Simulation summary

crystal & symmetry & system & method & result \\
\hline
B2 TiRu & Pm-3m & +2.25% shear strain between [001] and [110] & r2SCAN meta-GGA & lowest optical phonon at the zone centre (negative if imaginary) 222.1 cm⁻¹ \\
AuRbKBr₃Cl & #6 & - & SevenNet-l3i5 (machine-learned potential) & lowest optical phonon at the zone centre (negative if imaginary) 33.40 cm⁻¹ \\
NbVP₂ & #164 & - & HSE06 hybrid DFT & lowest optical phonon at the zone centre (negative if imaginary) 234.5 cm⁻¹ \\
LiSb3O4F2 & Amm2 & - & r2SCAN meta-GGA & lowest optical phonon at the zone centre (negative if imaginary) -109.8 cm⁻¹; mean electronic relative permittivity 3.863; long-wavelength refractive index (mean over directions) 1.966 \\
hcp Co & P63/mmc & - & EAM (force field) & lowest optical phonon at the zone centre (negative if imaginary) 163.5 cm⁻¹ \\
CsOsF6 & R-3m & +1.2% shear strain between [1-100] and [11-20] & MACE-MPA-0 (machine-learned potential) & lowest optical phonon at the zone centre (negative if imaginary) 33.53 cm⁻¹ \\
PtWZr₆ & #139 & at 4.5 GPa & DFT (PBEsol) & lowest optical phonon at the zone centre (negative if imaginary) 104.3 cm⁻¹ \\
Zn₃Ir₃Mg₂ & #38 & - & PET-MAD-S 1.6 (machine-learned potential) & lowest optical phonon at the zone centre (negative if imaginary) 72.27 cm⁻¹ \\
ordered ZnS₀.₆Te₀.₄ & #5 & [010] axis strained uniaxially by +3% & Stillinger-Weber (force field) & lowest optical phonon at the zone centre (negative if imaginary) 103.9 cm⁻¹ \\
SrZn2Y & Fm-3m & - & HSE06 hybrid DFT & lowest optical phonon at the zone centre (negative if imaginary) 81.36 cm⁻¹ \\
AlBP₂ & #115 & (001)-plane biaxial strain: +0.5% & r2SCAN meta-GGA & lowest optical phonon at the zone centre (negative if imaginary) 204.1 cm⁻¹; mean lattice thermal conductivity at 300 K 88.82 W/(m K); lattice thermal conductivity across the c axis at 300 K 94.56 W/(m K); lattice thermal conductivity along the c axis at 300 K 77.35 W/(m K); mean lattice thermal conductivity at 300 K with a single isotope of each element 90.25 W/(m K) \\
KGeSb & P3m1 & - & WC & lowest optical phonon at the zone centre (negative if imaginary) 88.02 cm⁻¹ \\